According to vdW-DF2, CuPY [I41md, No. 109] has a density of states within about 0.4 eV of the Fermi level of 0.427 states/eV per atom.

At the DFT-HSE06 level, C7Sn [P-43m, No. 215] shows a hole mass (harmonic mean over directions) of 0.334 m_e.

At the BLYP level, a (110)-oriented FeIrRhSc surface [F-43m, No. 216] (8.7 Å thick) shows a magnetic moment of 0.97 μB per atom.

According to DFT-HSE06, a (110)-oriented Ag2AuMg3 surface [P4/mmm, No. 123] (9.3 Å thick) (remark: doubtful) has a density of states within about 0.2 eV of the Fermi level of 0.267 states/eV per atom.

According to DFT-PBEsol, Ba3Pb3SnZn2 [Cm, No. 8] has a theoretical band gap of 0.00 eV.

At the DFT-HSE06 level, a (010)-oriented AgCl7Rb2 surface [C2/m, No. 12] (10.3 Å thick) shows a mean distance to the nearest neighbour of 2.501 Å, a distance between the film's outermost nuclei of 10.30 Å and a shortest distance between two atoms of 2.277 Å.

According to DFT-r2SCAN, Ga4AlP2Sb3 [R3m] has a lattice constant a of 4.162 Å and a lattice constant c of 50.86 Å.

At the DFT (LDA) level, a (11-20)-oriented AsInSeZn surface [R3m, No. 160] (4.2 Å thick) shows an electron affinity of 3.50 eV.